Simulation summary

## dissociation of adsorbed PF$_{3}$ into PF$_{2}$* and F* on Si-terminated t-MoSi$_{2}$(112) (tetragonal)
optB88-vdW//rev-vdW-DF2 results
remark: not checked against measurements
reaction energy for separately adsorbed reactants and products: -1.32 eV

## amorphous In-Ga-Zn oxide (In:Ga:Zn = 2:1:1), In atom (bonded to 6 O at 2.05 to 2.45 Å), defect-free, quenched sample 3
HSE06 on r2SCAN geometries results
remark: such values missed their lab check, which had only other elements; a learned potential made the glass
¹¹⁵In NQCC (C_Q): 332 MHz

## 4H-silicon carbide in P6$_{3}$mc, no. 186, F substituting for C (F$_{C}$), 4H polytype, charge 0, spin 1/2, on the quasi-cubic site of C, about Cs symmetry, nucleus: Si with 4 C at 1.88 to 1.89 Å, 2.87 Å from the atom with the most spin, mean of 2 alike
r2SCAN on HSE06 geometries results
remark: the isotropic part lacks core polarization
isotropic ²⁹Si hyperfine parameter A$_{iso}$: -20.9 MHz
anisotropic part b of the silicon-29 hyperfine interaction (where A∥ = a + 2b): -0.74 MHz

## gas-phase dissociation MePO3H2 → CH3PO2OH + H, parent molecule: methylphosphonic acid
r2SCAN-D4//ωB97X-D3(BJ) results
remark: not checked against measurements
bond dissociation energy D_0: 4.42 eV

## w-aluminum nitride, Si substituting for N (Si$_{N}$), charge -1
PBEsol (partly with r2SCAN force constants) + T-matrix results
remark: not checked against measurements; the defect's scattering is probably a little low; a weak resonance can come from the cell's size; the change in the bonds probably reaches beyond the atoms calculated
frequency of resonant phonon scattering: 4.5 THz

## Si(100)-(2×1), with one Cl on each dimer atom, etch step Cl2(g) → Cl (near the surface, with no covalent bond to it) + Cl (on a further Si), with none of the surface's bonds parted (the first reaction of Cl2 near the Si-Ge back bond of (*Ge)SiCl3; once the site has reacted with 2 Cl2; Ge in place of three of the site's Si neighbours), 1.18 nm² cell
transition-state theory on RPBE//r2SCAN+rVV10 results
remark: r2SCAN+rVV10 missed its lab check on barriers; a higher saddle may lie on the way; another bond may react more easily; includes the strain of a crowded layer
log10 of the gas-surface reaction rate per open site in s⁻¹ at 1 Torr and 25 °C, gas phase as the initial state: -32.8
log10 of the gas-surface reaction rate per open site in s⁻¹ at 1 Torr and 250 °C, gas phase as the initial state: -17.6
log10 of the gas-surface reaction rate per open site in s⁻¹ at 1 Torr and 600 °C, gas phase as the initial state: -9.4

## In-site Al with added H close to the a-HfO$_{2}$/a-In$_{3}$GaZn$_{2}$O$_{8}$ interface, 1.5 Å into the amorphous In3GaZn2O8 from interface 1
HSE results
remark: one site in one model
total spin moment in charge state 0: 1 μB
largest atomic Hirshfeld spin population, on O, charge state 0: 0.35 μB

## amorphous Ga-Zn oxide (Ga:Zn = 1:5), Ga atom (neighbours O at 1.83, 1.86, 1.87 and 1.97 Å; nearest metal Zn at 2.99 Å; 4.58 Å from the defect) at an O vacancy (charge +1; the missing O was bonded to 1 Ga and 2 Zn; nearest metals Ga at 1.8 Å, Zn at 1.8 Å, Zn at 1.8 Å, Zn at 3.1 Å and Zn at 3.4 Å)
LAK on r2SCAN geometries results
remark: not checked against measurements; a learned potential made the glass; the isotropic part lacks core polarization; this form is never the stable one in HSE06
⁶⁹Ga Fermi-contact hyperfine constant: 92.0 MHz
smallest-magnitude ⁶⁹Ga A-tensor principal value: 88.0 MHz
principal value of A(⁶⁹Ga) with the second-largest magnitude: 88.0 MHz
largest-magnitude ⁶⁹Ga A-tensor principal component: 101 MHz

## the gas-phase dissociation InMe3(py) → InMe3 + pyridine, py: pyridine
PBE0-D3(BJ)//ωB97X-D3(BJ) results
remark: not checked against measurements
bond dissociation energy D_0: 0.70 eV

## the reaction CHCHC* → CCHC* + H* on Rh(111) precovered with 2.0 CN per nm², 1.01 nm² cell
RPBE//rev-vdW-DF2 results
remark: not checked against measurements
reaction energy for separately adsorbed reactants and products: 0.38 eV

## polar orthorhombic (Pca21) HfO2, (111) film at 0% biaxial strain, uniform polarization reversal with oxygen crossing the cation planes, through Pbcm
DFT-LDA results
remark: not checked against measurements
activation barrier for ferroelectric switching: 171.7 meV per formula unit
spontaneous polarization P$_{s}$ (half the switched charge along c): 67.4 μC/cm²

## amorphous InGaZnO4 of low density (5.53 g/cm³), O atom (bonded to 3 In; to 3 In and 1 Zn without the defect; 3.80 Å from the defect) at an O vacancy holding one H (charge -1; as H on metal; the missing O was bonded to 1 In and 2 Zn; nearest metals Zn at 1.2 Å, In at 1.9 Å, Zn at 2.1 Å, Ga at 3.1 Å and Zn at 3.7 Å)
HSE06 on r2SCAN geometries results
remark: such values missed their lab check; a learned potential made the glass; metals trap two of the electrons, and in HSE06 such forms are almost never as stable as charge +1; includes a lasting rearrangement of the glass
¹⁷O quadrupole coupling C_Q (eQV_zz/h): 5.63 MHz

## gaseous HfCl3(NH3), name: amminetrichlorohafnium
ωB97X-D3(BJ) results
Hirshfeld spin on the ammonia ligand: 0.05

## gas-phase oxidative addition Ru(C2H5)Cp(CO) + HCl → RuH(C2H5)CpCl(CO)
r2SCAN-D4//ωB97X-D3(BJ) results
remark: the same calculation in ωB97M-V missed its lab check on activation energies
ΔH‡ (298 K, singlet path, vs. separated reactants): 25.5 kJ mol⁻¹

## rutile-phase TiO$_{2}$ containing 2 In in place of Ti and 2 F in place of O per 8 formula units, lowest arrangement found, stress-free, space group Amm2, the ideal rutile cell's axes a ≤ b
PBEsol on r2SCAN+rVV10 geometries results
remark: not checked against measurements
average BEC of F along a: -1.50 e
average Z*$_{bb}$(F): -1.50 e
mean F Born charge Z* parallel to the c axis: -1.98 e
average BEC of O along a: -2.81 e
average Z*$_{bb}$(O): -2.81 e
mean O Born charge Z* parallel to the c axis: -2.98 e

## Al(CH$_{2}$CHCH$_{2}$)(CH$_{3}$)$_{2}$ adsorbed on the Al/Ir termination of IrAl(110)
detailed balance with unit sticking on rev-vdW-DF2 results
remark: this method missed its lab check on binding energies; some starts fell apart, so it may be short-lived
lg(k$_{des}$/s⁻¹) at T = 200 °C: -9.4
lg(k$_{des}$/s⁻¹) at T = 300 °C: -4.3
lg(k$_{des}$/s⁻¹) at T = 400 °C: -0.7

## orthorhombic NiSi (nickel monosilicide) in Pnma, no. 62, Ru substituting for Ni (Ru$_{Ni}$)
r²SCAN results
Bader charge on Ru: -1.08 e
magnetic moment on the Ru atom: 0.0 μB
defect relaxation volume: 4.8 Å^3
minimum Ru-Si distance: 2.31 Å
minimum Ru-Ni distance: 2.68 Å

## solid Si2Br6, molecular crystal, space group C2/m, 1 formula unit per primitive cell
rev-vdW-DF2 results
average Si–Br bond length: 2.223 Å
mean Si-Si bond length: 2.337 Å
shortest non-bonded Br...Si distance between molecules: 4.17 Å
smallest intermolecular Br–Br separation: 3.89 Å

## SiH(NMe2)3 adsorbed on bare Si0.5Ge0.5(100), with buckled dimers (p(2×2)), coverage 0.82 per nm², intact
r2SCAN+rVV10 results
remark: one random arrangement of the alloy
slab deformation energy: 0.44 eV
molecular deformation energy on adsorption: 0.82 eV
interaction energy between the deformed adsorbate and the deformed surface: -2.98 eV
ΔE$_{c}$,nl on adsorption (nonlocal dispersion term): -0.70 eV

## isolated Ti atom on unsupported graphene with a 21.8° tilt GB made up of five- and seven-membered rings
rev-vdW-DF2 on r2SCAN+rVV10 geometries results
remark: not checked against measurements; assumes that the spin changes freely
energy barrier for passing through the monolayer from the landing site: 4.12 eV

## iron at the Σ9 (114)[1$\bar{1}$0] symmetric tilt grain boundary in bcc molybdenum, one solute atom per 0.84 nm²
GGA-PBEsol results
remark: the same calculation in r2SCAN missed its lab check
segregation energy at the most stable site, relative to a substitutional site in bulk Mo (negative = favorable segregation): -1.22 eV

## cubic rock salt AlN:O (O on 6.25% of anion sites) with compensating cation vacancies on 2.08% of cation sites, stress-free, Al47N45O3 cell
GGA-PBEsol results
remark: the same calculation in r2SCAN+rVV10 missed its lab check
energy relative to the wurtzite phase: 201.4 meV per formula unit

## gaseous Mo(CO)(PH3), name: carbonyl(phosphine)molybdenum
PBE0-D3(BJ)//ωB97X-D3(BJ) results
remark: the singlet is spin-contaminated, so the true gap is probably about twice this; a ground state's spin is unsure; the neutral has a lower form
singlet–triplet electronic energy gap (E$_{S}$ − E$_{T}$): 0.27 eV

## wurtzite GaN co-doped with Zn (8.33% of cation sites) and Ti (8.33% of cation sites), stress-free, one quasi-random Ga40Zn4Ti4N48 cell
GGA-PBEsol results
remark: the same calculation in r2SCAN+rVV10 missed its lab check
ε$_{∞}$,⊥: 6.29
ε$_{∞}$,∥: 6.67